Calculated properties

crystal & symmetry & case & theory & result & lab value \\
\hline
BeSiAs$_{2}$ & R3m & - & PBE & theoretical density 4.005 g/cm3; mean distance to the closest neighbouring atom 2.288 Å; cell parameter a 3.802 Å; c 18.57 Å; mean Si-site bond distance (CN = 4) 2.409 Å & - \\
Ga$_{2}$NP & P3m1 & - & PBE & theoretical density 4.757 g/cm3; mean distance to the closest neighbouring atom 2.105 Å; cell parameter a 3.562 Å; c 11.72 Å; mean P-site bond distance (CN = 4) 2.298 Å & - \\
Mn3Rh3Sn2 & P4mm & - & PBEsol & theoretical density 10.10 g/cm3; mean distance to the closest neighbouring atom 2.653 Å; cell parameter a 3.970 Å; c 7.417 Å; mean Rh-site bond distance (CN = 12) 2.762 Å & - \\
hcp Pd & P63/mmc & - & PBE & theoretical density 11.49 g/cm3; mean distance to the closest neighbouring atom 2.770 Å; cell parameter a 2.770 Å; c 4.630 Å; mean Pd-site bond distance (CN = 12) 2.792 Å & Pd (Fm-3m): density = 12.02 g/cm³ (wrought metal) \\
NbZrCSi & R3m & - & PBE & theoretical density 6.139 g/cm3; mean distance to the closest neighbouring atom 2.361 Å; cell parameter a 3.246 Å; c 19.94 Å; mean Zr-site bond distance (CN = 3) 2.287 Å & - \\
WCdZn$_{2}$O$_{6}$ & Imm2 & - & r2SCAN & theoretical density 5.791 g/cm3; mean distance to the closest neighbouring atom 1.929 Å; cell parameter a 6.016 Å; b-axis length 6.284 Å; c 7.935 Å; mean Zn-site bond distance (CN = 5) 2.090 Å & - \\
AlCoBi$_{2}$O$_{6}$ & R3 & - & r2SCAN & theoretical density 9.023 g/cm3; mean distance to the closest neighbouring atom 1.989 Å; cell parameter a 5.380 Å; c 13.21 Å; mean Co-site bond distance (CN = 6) 1.935 Å & - \\
ZrSi$_{3}$O$_{8}$ & Immm & - & r2SCAN & theoretical density 4.615 g/cm3; mean distance to the closest neighbouring atom 1.806 Å; cell parameter a 5.721 Å; b-axis length 6.013 Å; c 6.349 Å; mean Zr-site bond distance (CN = 6) 2.031 Å & - \\
B2 AlPt & - & +1.5% (001) biaxial strain & PBE & theoretical density 12.49 g/cm3; mean distance to the closest neighbouring atom 2.678 Å; shortest center-to-vertex distance in the Pt coordination polyhedron 2.678 Å; d$_{max}$ from Pt to its first coordination shell 2.678 Å; out-of-plane strain normal to (001) -2.810 % & unstrained AlPt (P213): density = 12.8 g/cm³ (X-ray) \\
PbCaS$_{2}$ & P4/mmm & - & PBE & theoretical density 5.095 g/cm3; mean distance to the closest neighbouring atom 2.936 Å; cell parameter a 4.157 Å; c 5.872 Å; mean S-site bond distance (CN = 6) 2.938 Å & - \\
body-centered cubic La & - & - & r2SCAN & theoretical density 6.014 g/cm3; mean distance to the closest neighbouring atom 3.680 Å; cell parameter a 4.249 Å; mean La-site bond distance (CN = 8) 3.680 Å & density = 5.97 g/cm³ (bcc), a = 4.26 Å (high-temperature phase above 887 °C) \\
VAlCu$_{4}$O$_{8}$ & P2/m & - & PBE & theoretical density 5.259 g/cm3; mean distance to the closest neighbouring atom 1.907 Å; cell parameter a 5.555 Å; b-axis length 2.857 Å; c 9.263 Å; β (conventional cell) 98.80 degrees & - \\
BN & F$\bar{4}$3m & - & r2SCAN+rVV10 & theoretical density 3.502 g/cm3; mean distance to the closest neighbouring atom 1.563 Å; cell parameter a 3.611 Å; minimum B–neighbor distance d$_{min}$ 1.563 Å & density = 3.48 g/cm³ (cubic, theoretical full density), a = 3.62 Å (cubic) \\
Ca$_{2}$NH & P$\bar{3}$m1 & - & PBE & theoretical density 2.410 g/cm3; mean distance to the closest neighbouring atom 2.473 Å; cell parameter a 3.504 Å; c 6.166 Å; mean H-site bond distance (CN = 6) 2.710 Å & - \\
Al$_{2}$ThC & R$\bar{3}$m & - & r2SCAN & theoretical density 6.317 g/cm3; mean distance to the closest neighbouring atom 2.117 Å; cell parameter a 8.596 Å; c 11.02 Å; mean first-shell distance at the Al site 1.845 Å & - \\
RhAgCuIn & Pmmm & - & PBEsol & theoretical density 10.55 g/cm3; mean distance to the closest neighbouring atom 2.712 Å; cell parameter a 3.821 Å; b-axis length 3.851 Å; c 4.162 Å; mean Rh-site bond distance (CN = 12) 2.791 Å & - \\